## 2H-phase WS2 (P63/mmc) with 1.56% Cl-for-S substitution (dopant concentration 5.7×10²⁰ cm⁻³), neutral dopants periodically arranged in the layered bulk, cell fixed to the undoped r2SCAN+rVV10 one, spin-orbit interaction omitted
r2SCAN on r2SCAN+rVV10 geometries results
remark: the same calculation in HSE06 missed its lab check
theoretical bandgap shift of the undoped host with the same number of added electrons and a uniform compensating background: -0.002 eV

## 2H-phase WSe2 (P63/mmc) with 2% Nb-for-W substitution (dopant concentration 3.2×10²⁰ cm⁻³), neutral dopants periodically arranged in the layered bulk, cell fixed to the undoped r2SCAN+rVV10 one, spin-orbit interaction omitted
r2SCAN on r2SCAN+rVV10 geometries results
remark: the same calculation in HSE06 missed its lab check
theoretical hole-induced band gap change in the pristine host (jellium model, equal carrier density): 0.005 eV

## GaAs (F-43m) with S on 3.12% of the As sites (6.9×10²⁰ cm⁻³), periodic array of neutral dopants, at the undoped r2SCAN lattice, no spin-orbit coupling
r2SCAN results
remark: the same calculation in HSE06 missed its lab check
theoretical bandgap shift of the undoped host with the same number of added electrons and a uniform compensating background: -0.004 eV

## Zn-doped InAs (F-43m, 6.25% of In sites substituted, 1.1×10²¹ cm⁻³), neutral dopant repeated periodically, cell clamped at the dopant-free r2SCAN+rVV10 lattice, SO coupling ignored
LAK on r2SCAN geometries results
remark: the same calculation in HSE06 missed its lab check
theoretical hole-induced band gap change in the pristine host (jellium model, equal carrier density): 0.009 eV
absorption-edge blueshift for the pristine host with as many holes and a uniform compensating background: 0.541 eV
optical mass of the pristine host at the same hole density with compensating jellium: 0.521 m_e
unscreened plasma frequency ħω_p (undoped host, same hole density, compensating jellium): 1.72 eV

## heavily As-doped Si3Ge (P-4m2) with 3.12% substitution on the Ge sublattice (3.8×10²⁰ cm⁻³), ordered alloy, periodically repeated neutral dopants, lattice constants fixed at the undoped r2SCAN values, no SOC
TASK on r2SCAN geometries results
remark: the same calculation in HSE06 missed its lab check
theoretical bandgap shift of the undoped host with the same number of added electrons and a uniform compensating background: -0.014 eV

## Si3Ge (P-4m2) with Bi on 6.25% of the Ge sites (7.5×10²⁰ cm⁻³), ordered alloy, periodic array of neutral dopants, at the undoped r2SCAN lattice, no spin-orbit coupling
TASK on r2SCAN geometries results
remark: the same calculation in HSE06 missed its lab check
theoretical bandgap shift of the undoped host with the same number of added electrons and a uniform compensating background: -0.025 eV

## Si3Ge (P-4m2) at a substitutional As doping level of 1.5×10²¹/cm³ (4.17% of Si positions), ordered alloy, periodic array of neutral dopants, site beside 2 Si and 2 Ge, at the undoped r2SCAN lattice, site symmetry mm2, no spin-orbit coupling
r2SCAN results
remark: the same calculation in HSE06 missed its lab check; another form is close in energy, and other methods may prefer it
theoretical bandgap shift of the undoped host with the same number of added electrons and a uniform compensating background: -0.006 eV

## InP (F-43m) with Si on 3.7% of the P sites (7.3×10²⁰ cm⁻³), periodic array of neutral dopants, at the undoped r2SCAN+rVV10 lattice, no spin-orbit coupling
TASK on r2SCAN geometries results
remark: the same calculation in HSE06 missed its lab check
theoretical hole-induced band gap change in the pristine host (jellium model, equal carrier density): 0.017 eV
absorption-edge blueshift for the pristine host with as many holes and a uniform compensating background: 0.385 eV
optical mass of the pristine host at the same hole density with compensating jellium: 0.503 m_e
unscreened plasma frequency ħω_p (undoped host, same hole density, compensating jellium): 1.41 eV

## Ge:P (Fd-3m, [P] = 3.4×10²⁰ cm⁻³, 0.781% of Ge sites), periodically repeated neutral dopants, lattice constants fixed at the undoped r2SCAN values, no SOC, L-point conduction band edge
TASK on r2SCAN geometries results
remark: the same calculation in HSE06 missed its lab check; the band edge that is followed isn't the host's outermost in this method
theoretical bandgap shift of the undoped host with the same number of added electrons and a uniform compensating background: -0.006 eV

## Ta-substituted 2H-WSe2 (P63/mmc, 12.5% of the W sublattice, 2.0×10²¹ dopants/cm³), neutral dopants periodically arranged in the layered bulk, cell fixed to the undoped r2SCAN+rVV10 one, spin-orbit interaction omitted
r2SCAN on r2SCAN+rVV10 geometries results
remark: the same calculation in HSE06 missed its lab check
theoretical hole-induced band gap change in the pristine host (jellium model, equal carrier density): 0.015 eV

## niobium-doped R3m InGaZnO4 with a dopant concentration of 1.4×10²¹ cm⁻³ (11.1% of the zinc sites), crystal with separate Ga and Zn layers, neutral dopants in a periodic supercell, undoped r2SCAN lattice parameters, without SOC
r2SCAN results
remark: the same calculation in HSE06 missed its lab check
theoretical bandgap shift of the undoped host with the same number of added electrons and a uniform compensating background: -0.002 eV
optical bandgap increase of the undoped host with as many excess electrons in a homogeneous neutralizing background: 1.354 eV
electron optical effective mass (undoped host, same electron concentration, jellium background): 0.465 m_e
unscreened plasma frequency of the undoped host with the same number of electrons in a jellium background: 2.01 eV

## 2H-phase MoSe2 (P63/mmc) with 1.56% As-for-Se substitution (dopant concentration 5.0×10²⁰ cm⁻³), neutral dopants periodically arranged in the layered bulk, cell fixed to the undoped r2SCAN+rVV10 one, spin-orbit interaction omitted
LAK on r2SCAN+rVV10 geometries results
remark: the same calculation in HSE06 missed its lab check
theoretical hole-induced band gap change in the pristine host (jellium model, equal carrier density): 0.002 eV

## ZnO (P63mc) with Si on 2.78% of the Zn sites (1.2×10²¹ cm⁻³), periodic array of neutral dopants, at the undoped r2SCAN lattice, no spin-orbit coupling
LAK on r2SCAN geometries results
remark: the same calculation in HSE06 missed its lab check
theoretical bandgap shift of the undoped host with the same number of added electrons and a uniform compensating background: -0.022 eV
optical bandgap increase of the undoped host with as many excess electrons in a homogeneous neutralizing background: 1.842 eV
electron optical effective mass (undoped host, same electron concentration, jellium background): 0.561 m_e
unscreened plasma frequency of the undoped host with the same number of electrons in a jellium background: 2.41 eV

## Si (Fd-3m) with Sb on 1.56% of the Si sites (7.7×10²⁰ cm⁻³), periodic array of neutral dopants, at the undoped r2SCAN lattice, no spin-orbit coupling
HSE06 on r2SCAN geometries results
remark: this method missed its lab check
theoretical bandgap shift of the undoped host with the same number of added electrons and a uniform compensating background: -0.024 eV
electron optical effective mass (undoped host, same electron concentration, jellium background): 0.351 m_e
unscreened plasma frequency of the undoped host with the same number of electrons in a jellium background: 1.75 eV

## heavily Al-doped Si3Ge (P-4m2) with 0.694% substitution on the Si sublattice (2.5×10²⁰ cm⁻³), ordered alloy, periodic array of neutral dopants, site beside 2 Si and 2 Ge, at the undoped r2SCAN lattice, site symmetry mm2, no spin-orbit coupling
r2SCAN results
remark: the same calculation in HSE06 missed its lab check; another form is close in energy, and other methods may prefer it
theoretical hole-induced band gap change in the pristine host (jellium model, equal carrier density): 0.005 eV
optical mass of the pristine host at the same hole density with compensating jellium: 0.317 m_e
unscreened plasma frequency ħω_p (undoped host, same hole density, compensating jellium): 1.04 eV

## boron-doped SiGe (F-43m) with a dopant concentration of 7.3×10²⁰ atoms/cm³ (3.12% of the silicon replaced), ordered alloy, periodically repeated neutral dopants, lattice constants fixed at the undoped r2SCAN values, no SOC
LAK on r2SCAN geometries results
remark: the same calculation in HSE06 missed its lab check
theoretical hole-induced band gap change in the pristine host (jellium model, equal carrier density): 0.015 eV
optical mass of the pristine host at the same hole density with compensating jellium: 0.335 m_e
unscreened plasma frequency ħω_p (undoped host, same hole density, compensating jellium): 1.74 eV